Computed values

Within r2SCAN+U, Sr₃Mn₂NbO₉ (P-3m1) is found to have an electron DOS effective mass of 2.6 m0, an effective conduction band density of states (300 K) of 1.1e+20 per cm³, a gap to the next-higher conduction band in the same spin channel of 0.25 eV, an effective mass of a hole (m*_h) of 0.46 m0, a valence-band density-of-states effective mass of 1.3 m0 and a VB effective density of states at room temperature of 3.9e+19 per cm³.
Sr₈P₅Cl (I-4) was studied in r2SCAN+rVV10, where its electron DOS effective mass equals 0.74 m0, its effective conduction band density of states (300 K) equals 1.6e+19 per cm³, its CB1–CB2 separation equals 0.15 eV, its effective mass of a hole (m*_h) equals 1.0 m0, its valence-band density-of-states effective mass equals 1.7 m0 and its VB effective density of states at room temperature equals 5.4e+19 per cm³.
Within r2SCAN meta-GGA, Gd₂O₂(CO₃) (Cmcm) is found to have an electron DOS effective mass of 4.3 m0, an effective conduction band density of states (300 K) of 2.3e+20 per cm³, a gap to the next-higher conduction band in the same spin channel of 0.00 eV, an effective mass of a hole (m*_h) of 1.9 m0, a valence-band density-of-states effective mass of 3.4 m0 and a VB effective density of states at room temperature of 1.5e+20 per cm³.
Within r2SCAN+rVV10, Tl₃Pb₂SbS₆ (C2/m) is found to have an electron DOS effective mass of 0.46 m0, an effective conduction band density of states (300 K) of 7.9e+18 per cm³, a CB1–CB2 separation of 2.13 eV, an effective mass of a hole (m*_h) of 0.59 m0, a valence-band density-of-states effective mass of 1.8 m0 and a VB effective density of states at room temperature of 5.9e+19 per cm³.
K₂VTe₃ (P-1) was studied in r2SCAN+rVV10, where its electron DOS effective mass equals 6.4 m0, its effective conduction band density of states (300 K) equals 4.1e+20 per cm³, its gap to the next-higher conduction band in the same spin channel equals 0.06 eV, its effective mass of a hole (m*_h) equals 5.7 m0, its valence-band density-of-states effective mass equals 6.4 m0 and its VB effective density of states at room temperature equals 4e+20 per cm³.
Within r2SCAN meta-GGA, Sr₃Ga₂ZrO₈ (P-3m1) is found to have an electron DOS effective mass of 0.47 m0, an effective conduction band density of states (300 K) of 8.1e+18 per cm³, a CB1–CB2 separation of 0.68 eV, an effective mass of a hole (m*_h) of 6.5 m0, a valence-band density-of-states effective mass of 9.4 m0 and a VB effective density of states at room temperature of 7.2e+20 per cm³.
CaTbCuSe2S (Cmcm) was studied in r2SCAN meta-GGA, where its electron DOS effective mass equals 0.73 m0, its effective conduction band density of states (300 K) equals 1.6e+19 per cm³, its CB1–CB2 separation equals 0.38 eV, its effective mass of a hole (m*_h) equals 0.98 m0, its valence-band density-of-states effective mass equals 1.0 m0 and its VB effective density of states at room temperature equals 2.6e+19 per cm³.
CsCuCl₃ (C2/m) was studied in r2SCAN+rVV10, where its electron DOS effective mass equals 3.4 m0, its effective conduction band density of states (300 K) equals 1.6e+20 per cm³, its gap to the next-higher conduction band in the same spin channel equals 0.14 eV, its opposite-spin CB edge relative to the overall CB minimum equals 4.25 eV, its effective mass of a hole (m*_h) equals 8.8 m0 and its valence-band density-of-states effective mass equals 5.8 m0.
Within r2SCAN+rVV10, C₁₃H₉AuCl₃N (P-1) is found to have an electron DOS effective mass of 2.8 m0, an effective conduction band density of states (300 K) of 1.2e+20 per cm³, a CB1–CB2 separation of 0.03 eV, an effective mass of a hole (m*_h) of 17 m0, a valence-band density-of-states effective mass of 13 m0 and a VB effective density of states at room temperature of 1.2e+21 per cm³.
C₁₂H₂₀O₂ (P2₁) was studied in r2SCAN+rVV10, where its electron DOS effective mass equals 6.2 m0, its effective conduction band density of states (300 K) equals 3.9e+20 per cm³, its CB1–CB2 separation equals 0.00 eV, its effective mass of a hole (m*_h) equals 8.5 m0, its valence-band density-of-states effective mass equals 6.7 m0 and its VB effective density of states at room temperature equals 4.3e+20 per cm³.
Within r2SCAN+U, Cs₂V₄O₉ (P4₂/m) is found to have an electron DOS effective mass of 16 m0, an effective conduction band density of states (300 K) of 1.5e+21 per cm³, a gap to the next-higher conduction band in the same spin channel of 0.00 eV, an effective mass of a hole (m*_h) of 18 m0, a valence-band density-of-states effective mass of 17 m0 and a VB effective density of states at room temperature of 1.7e+21 per cm³.
Within r2SCAN+rVV10, C14H12N2O3S (P-1) is found to have an electron DOS effective mass of 2.7 m0, an effective conduction band density of states (300 K) of 1.1e+20 per cm³, a CB1–CB2 separation of 0.06 eV, an effective mass of a hole (m*_h) of 4.0 m0, a valence-band density-of-states effective mass of 4.3 m0 and a VB effective density of states at room temperature of 2.2e+20 per cm³.
SrLaMgTaO₆ (F-43m) was studied in r2SCAN meta-GGA, where its electron DOS effective mass equals 11 m0, its effective conduction band density of states (300 K) equals 8.7e+20 per cm³, its CB1–CB2 separation equals 0.08 eV, its effective mass of a hole (m*_h) equals 2.0 m0, its valence-band density-of-states effective mass equals 5.9 m0 and its VB effective density of states at room temperature equals 3.6e+20 per cm³.
Within r2SCAN+U+rVV10, Cs₂NaCrCl₆ (Fm-3m) is found to have an electron DOS effective mass of 2.0 m0, an effective conduction band density of states (300 K) of 7.3e+19 per cm³, a gap to the next-higher conduction band in the same spin channel of 0.17 eV, an effective mass of a hole (m*_h) of 3.1 m0, a valence-band density-of-states effective mass of 8.3 m0 and a VB effective density of states at room temperature of 6e+20 per cm³.
CrTaNbO₆ (P4₂nm) was studied in r2SCAN+U, where its electron DOS effective mass equals 3.3 m0, its effective conduction band density of states (300 K) equals 1.5e+20 per cm³, its gap to the next-higher conduction band in the same spin channel equals 0.26 eV, its effective mass of a hole (m*_h) equals 2.2 m0, its valence-band density-of-states effective mass equals 10 m0 and its VB effective density of states at room temperature equals 8.2e+20 per cm³.
Within r2SCAN+rVV10, TaNSe (R-3m) is found to have an electron DOS effective mass of 4.2 m0, an effective conduction band density of states (300 K) of 2.2e+20 per cm³, a CB1–CB2 separation of 0.50 eV, an effective mass of a hole (m*_h) of 0.46 m0, a valence-band density-of-states effective mass of 1.2 m0 and a VB effective density of states at room temperature of 3.5e+19 per cm³.